DFT results

When EtOH adsorbed on Si(100)-(2×1), with one OH and one H on each dimer, and every OH on the same side of the row (undissociated, 0.85 molecules/nm²) is calculated with RPBE-D3//r²SCAN+rVV10 (remark: not checked against measurements), the energy of adsorption, negative when adsorption is favorable is -0.70 eV.

When a C atom (bonded to 3 H and C; one of 3 alike) of intact adsorbed GaEt3 on (111) face of TiN with a full O adlayer, one-third H-capped, occupying the positions of the missing next N layer (adsorbed at a surface density of 1.08 × 10¹⁴ per cm²) is calculated with PBEsol ΔSCF on r²SCAN+rVV10 geometries (remark: its lab check passed, but had no case like this; an idealized termination; the hole is probably overscreened in this small cell), the binding energy E$_{b}$ of the carbon 1s level with respect to the Fermi energy after calibration to one experimental line is 284.97 eV.

We ran r2SCAN on an O atom (bonded to 3 Zn; to 4 Zn without the defect; 1.71 Å from the defect) at interstitial H (charge +1; as a hydroxyl; nearest metals Zn at 2.4 Å, Zn at 2.4 Å, Zn at 2.6 Å, Zn at 2.8 Å and Zn at 2.8 Å) in amorphous gallium-zinc oxide (1:5 Ga:Zn) (remark: such values missed their lab check; a learned potential made the glass; includes a lasting rearrangement of the glass) and found that its ¹⁷O quadrupole coupling C_Q (eQV_zz/h) is 4.11 MHz and its EFG tensor asymmetry is 0.58.

When the reaction C5HF6O2* + H2 → Hhfac + H* at a full inhibitor layer of hexafluoroacetylacetone (enol) (bound by Hhfac + NH2* → C5HO2F6* + NH3; 1.7 per nm²) on a-Si$_{3}$N$_{4}$ surface bearing 4.3 NH$_{2}$ groups and 4.3 NH groups per nm² (1.16 nm² periodic slab model) is calculated with r²SCAN+rVV10 (remark: this method missed its lab check on layers' densities and losses; its edge-sharing tetrahedra may be unusually reactive; one patch of a glass that a learned potential made; the slab has a lower form), the activation barrier from the adsorbed state is 1.97 eV, the TS energy relative to separated reactants is 1.91 eV, the reaction energy with the products still adsorbed, referenced to the separated reactants is 0.53 eV, the reaction energy to the fully separated products, referenced to the separated reactants is 1.24 eV and the desorption energy E$_{des}$ of the gas-phase product is 0.71 eV.

When an O vacancy with added H near the interface of Si4O5N2 on Si(001) (0.3 Å into the amorphous Si4O5N2 from interface 1) is calculated with HSE06 (remark: one site in one model), the total spin magnetic moment (q = 0) is 1 Bohr magnetons, the d(H–Si), shortest bond of the H atom, q = 0 is 1.473 Å, the IAO charge of the H atom, charge state 0 is -0.18 e and the max. Hirshfeld spin per atom (Si, q = 0) is 0.48 Bohr magnetons.

When gaseous ClF5 (name: chlorine pentafluoride) is calculated with ωB97M-V without VV10//ωB97X-D3(BJ) (remark: not checked against measurements), the electronic contribution to the mean static polarizability is 5.30 Å³.

We ran r²SCAN+rVV10 on the antipolar Pbca phase of Hf$_{0.25}$Zr$_{0.75}$O$_{2}$ with uncompensated oxygen vacancies at 1.56% of the oxygen sites (σ = 0, single SQS configuration, Zr$_{24}$Hf$_{8}$O$_{63}$) (remark: not checked against measurements) and found that its shortest edge length of the pseudo-cubic unit cell is 5.022 Å, its b$_{pc}$ (a$_{pc}$ ≤ b$_{pc}$ ≤ c$_{pc}$) is 5.065 Å and its longest pseudocubic lattice parameter is 5.250 Å.

We ran ωB97M-V/SMD//B3LYP-D4 on the aqueous Si(SiH$_{3}$)(OH)$_{2}$-H + OH⁻ reaction (Si-H cleavage, Si cluster model) (with 3 extra explicit water molecules and 1 M etchant, via an associative route) (remark: this method missed its lab check) and found that its product complex (PC) electronic energy relative to infinitely separated reactants is -145.2 kJ/mol.

When an In atom (bonded to 5 O; to 6 O without the defect; 3.41 Å from the defect) at an O vacancy (charge +2; the missing O was bonded to 2 In and 1 Ga; nearest metals Ga at 2.0 Å, In at 2.0 Å, In at 2.9 Å, In at 3.4 Å and Ga at 3.5 Å) in amorphous 1:2:1 indium-gallium-zinc oxide is calculated with r2SCAN (remark: not checked against measurements; a learned potential made the glass; includes a lasting rearrangement of the glass; without the cell's charged background, about 0.2 eV higher per unit of positive charge; with the core hole its sign may differ), the In 1s BE shift (initial state only) vs. mean In BE of the defect-free film is 0.70 eV and the In 1s BE shift (initial state only, same atom, defective minus pristine) is 0.46 eV.

We ran optB88-vdW//rev-vdW-DF2 on the reaction Ru(Me-amd)2* + O* → Ru(Me-amd)* + CH3NC(CH3)(O)NCH3* on Ru(10-11) (Me-amd: N,N'-dimethylacetamidinate) (remark: this method puts whole depositions too far uphill) and found that its reaction energy E$_{rxn}$, non-interacting separate adsorbates is 1.22 eV.

When the decomposition of chemisorbed or physisorbed CH$_{2}$NH$_{2}$ to surface-bound CH$_{2}$NH and H on Al/Rh-terminated RhAl(110) is calculated with harmonic transition-state theory on optB88-vdW//rev-vdW-DF2 (remark: the same calculation in rev-vdW-DF2 missed its lab check on barriers), the log10 of the forward rate constant in s⁻¹ at 200 °C is 4.3, the log10 of the forward rate constant in s⁻¹ at 300 °C is 5.8, the log10 of the forward rate constant in s⁻¹ at 400 °C is 6.9 and the log10 of the reverse rate constant in s⁻¹ at 300 °C, per site at unit coverages is 4.4.

When the Pd–In pair (neutral atoms, isolated) (pair energy minus the sum of the isolated-atom energies, lowest state found) is calculated with scalar-relativistic LDA (remark: not checked against measurements), the interaction energy ΔE$_{int}$ at 0.8 Å is 614.4 eV, the interaction energy ΔE$_{int}$ at 0.9 Å is 383.3 eV, the interaction energy ΔE$_{int}$ at 1 Å is 246.0 eV, the interaction energy ΔE$_{int}$ at 1.1 Å is 159.4 eV, the interaction energy ΔE$_{int}$ at 1.2 Å is 103.7 eV and the interaction energy ΔE$_{int}$ at 1.3 Å is 66.62 eV.